DFT (r2SCAN) gives SrInAsO (space group P6_3mc) a nearest neighbours (In–O) of 2.08 Å, a nearest neighbours (Sr–O) of 2.50 Å and a nearest neighbours (In–As) of 2.62 Å.
DFT (r2SCAN) gives Ni4CuZn5 (space group P4/mmm) a reflectance (450 nm) of 42 %, a reflectance (550 nm) of 58 %, a reflectance (633 nm) of 65 % and a reflectance (650 nm) of 66 %.
r2SCAN + spin-orbit coupling predicts that SrGe2O5 (space group P-1) has a valence spin splitting of 0.00 meV, a valence spin splitting coefficient α of 0.00 eV Å, a conduction spin splitting of 0.00 meV and a conduction spin splitting coefficient α of 0.00 eV Å.
DFT (r2SCAN) gives La8ZnAl2 (space group Immm) an interband ε2 (0.5 eV) of 96, an interband ε2 (0.75 eV) of 65, an interband ε2 (1 eV) of 52, an interband ε2 (1.25 eV) of 44, an interband ε2 (1.5 eV) of 40 and an interband ε2 (2 eV) of 23.
hybrid DFT (HSE06) predicts that Ba2Sr2La2Cu6O13 (space group Fmm2) has a computed band gap of 2.4 eV.
DFT (r2SCAN) gives La2Au3Al5 (space group Ibam) a states at the Fermi level per eV per atom of its element (La 5d) of 0.88, a states at the Fermi level per eV per atom of its element (La 4f) of 0.088, a states at the Fermi level per eV per atom of its element (Au 5d) of 0.093 and a states at the Fermi level per eV per atom of its element (Al 3p) of 0.32.
DFT (r2SCAN) predicts that NbCu3Zn2 (space group P4/mmm) has a reflectance (450 nm) of 48 %, a reflectance (550 nm) of 38 %, a reflectance (633 nm) of 67 % and a reflectance (650 nm) of 70 %.
DFT (r2SCAN) gives T′-neodymium copper oxide (space group I4/mmm) an electron mass (in the ab plane) of 0.54 m_e.
DFT (r2SCAN) predicts that InB3O6 (space group Ibam) has a volume of 9 Å³ per atom.
r2SCAN+rVV10 predicts that sodium tricyanomelaminate trihydrate (space group P-62c) has a distance to the next valence band of 0.01 eV.
DFT (r2SCAN) predicts that MgAuZn2 (space group I-4m2) has an absorption of a small sphere in water (400 to 700 nm) of 8.0 μm²/μm³ and an absorption of a small sphere in water (700 to 1350 nm) of 1.9 μm²/μm³.
DFT (r2SCAN) gives Yb2Pd2In (space group P4/mbm) a states at the Fermi level of 0.82 per eV per atom.
DFT (r2SCAN) predicts that Pd8InSe2 (space group Cm) has an electrons per atom (filled shells, Pd 4d) of 9.3, a band centre from the Fermi level (filled shells, Pd 4d) of -2.72 eV, an electrons per atom (filled shells, In 5s) of 1.1, a band centre from the Fermi level (filled shells, In 5s) of -6.27 eV, an electrons per atom (filled shells, In 5p) of 2.0 and a band centre from the Fermi level (filled shells, In 5p) of -3.38 eV.
DFT (r2SCAN) gives CuAuSi (space group Fmmm) an interband ε2 (3 eV) of 14 and an interband ε2 (5 eV) of 7.0.
DFT (r2SCAN) predicts that CuPN2 (space group I-42d) has a distance to the next valence band of 0.02 eV.
DFT (r2SCAN) gives RbAuH2 (space group I4/mcm) an electrons per atom (filled shells, Rb 4p) of 6.0, a band centre from the valence band top (filled shells, Rb 4p) of -10.37 eV, an electrons per atom (filled shells, Au 5d) of 9.7, a band centre from the valence band top (filled shells, Au 5d) of -2.38 eV, an electrons per atom (filled shells, H 1s) of 1.4 and a band centre from the valence band top (filled shells, H 1s) of -2.78 eV.
DFT (r2SCAN) predicts that Ni2ZnAl2 (space group P-3m1) has an energy of formation of -0.5 eV per atom.
r2SCAN+rVV10 shifted to the HSE06 gap predicts that LiBeInBr4 (space group P21/m) has a refractive index at 589 nm (at 7° from a) of 2.03, a refractive index at 589 nm (along b) of 2.04 and a refractive index at 589 nm (nearly perpendicular to the ab plane) of 2.10.
r2SCAN+U predicts that Ni3Fe2Sb(PO4)6 (space group R3) has a plasma frequency of 0.47 eV, a rms Fermi velocity of 0.73 ×10⁵ m/s, a resistivity times mean free path of 174 ×10⁻¹⁶ Ω m², a lowest plasma frequency of 0.32 eV, a highest plasma frequency of 0.53 eV and a resistivity times mean free path along best axis of 143 ×10⁻¹⁶ Ω m².
DFT (r2SCAN) gives CuPdScO4 (space group Imma) a bulk over shear modulus of 3.20, a longitudinal sound speed of 6.31 km/s, a transverse sound speed of 2.97 km/s, a mean sound speed of 3.34 km/s, a Debye temperature of 441 K and a minimum lattice thermal conductivity of 1.3 W/(m K).
DFT (r2SCAN) gives Ti3Mo2Ga (space group Cmmm) a plasma frequency of 3.11 eV, a rms Fermi velocity of 2.54 ×10⁵ m/s, a resistivity times mean free path of 14.1 ×10⁻¹⁶ Ω m², a lowest plasma frequency of 2.91 eV, a highest plasma frequency of 3.38 eV and a resistivity times mean free path along best axis of 12.7 ×10⁻¹⁶ Ω m².
DFT (r2SCAN) gives NaSrBO3 (space group P21/c) an energy of formation of -2.8 eV per atom.
DFT (r2SCAN) gives Sc2CoSi3 (space group Cm) a field gradient Vzz (Co) of -2.34 ×10²¹ V/m², a field gradient's asymmetry (Co) of 0.64, a quadrupole coupling size (Co) of 23.7 MHz and a highest NQR line (Co) of 4.86 MHz.
DFT (r2SCAN) gives NbFe5 (space group F-43m) an interband ε2 (0.5 eV) of 36, an interband ε2 (0.75 eV) of 48, an interband ε2 (1 eV) of 49, an interband ε2 (1.25 eV) of 35, an interband ε2 (1.5 eV) of 37 and an interband ε2 (2 eV) of 32.
DFT (r2SCAN) gives MgTi5Rh6 (space group Immm) an interband ε2 (0.5 eV) of 67, an interband ε2 (0.75 eV) of 33, an interband ε2 (1 eV) of 24, an interband ε2 (1.25 eV) of 19, an interband ε2 (1.5 eV) of 18 and an interband ε2 (2 eV) of 15.
DFT (r2SCAN) gives BaMg3In2 (space group P6_3/mmc) a mean interband ε2 from 800 to 2500 nm of 34.
DFT (r2SCAN) gives NbMoIrPt (space group Pmmm) an absorption of a small sphere in water (400 to 700 nm) of 8.1 μm²/μm³ and an absorption of a small sphere in water (700 to 1350 nm) of 4.2 μm²/μm³.
DFT (r2SCAN) gives In5SnBi (space group P4/mmm) a mean Bader charge (In) of 0.09 e, a mean Bader charge (Sn) of -0.14 e and a mean Bader charge (Bi) of -0.29 e.
DFT (r2SCAN) gives BiRuTe (space group P2_1/c) a mean Bader basin volume (Bi) of 25.9 Å³, a mean Bader basin volume (Ru) of 18.5 Å³ and a mean Bader basin volume (Te) of 26.4 Å³.
DFT (r2SCAN) gives ZnInF5 (space group C2/c) a gap slope with pressure of 7.3 meV/GPa, a computed gap slope with log volume of -0.72 eV, a computed least direct gap slope with log volume of -0.45 eV and a hydrostatic bulk modulus of 98.8 GPa.
DFT (r2SCAN) predicts that Li4PtGaO6 (space group C2) has a nearest neighbours (Pt–O) of 1.98 Å, a nearest neighbours (Ga–O) of 1.99 Å and a nearest neighbours (Li–O) of 2.06 Å.
r2SCAN + spin-orbit coupling predicts that C15H10ClNO4S (space group P-1) has a valence spin splitting of 0.00 meV, a valence spin splitting coefficient α of 0.00 eV Å, a conduction spin splitting of 0.00 meV and a conduction spin splitting coefficient α of 0.00 eV Å.